DFT results

DFT-HSE06 gives NaSmS2 (R-3m) (remark: 4f levels left out) a calculated band gap Eg of 3.1 eV.
DFT-r2SCAN gives tetragonal EuRu2As2 (europium ruthenium arsenide) (I4/mmm) a Eu 5d PDOS at EF (states/eV/Eu atom) of 0.30, a Eu 4f PDOS at EF (states/eV/Eu atom) of 0.50, a Ru 4d PDOS at EF (states/eV/Ru atom) of 0.43, an As 4s PDOS at EF (states/eV/As atom) of 0.038 and an As 4p PDOS at EF (states/eV/As atom) of 0.18.